{"formula": "gas-phase reaction Ni(CH2CHCH2)Cp → NiHCp + CH2CCH2", "xc": "transition-state theory on r²SCAN-D4//PBE0-D3(BJ) with Lindemann falloff", "remark": "the same calculation in ωB97M-V missed its lab check on main-group rates; the saddle lies below the separated products; a bond opens before this saddle, over an unknown barrier; the products need a change of spin", "log10 of an upper bound on the rate constant in s⁻¹ at 300 °C, in 100 Pa of N₂": -6.1}